Q: What does r2SCAN0 give for rhombohedral CoLuH₆ [R-3m, rhombohedral]?
A: The computed band gap is 3.21 eV.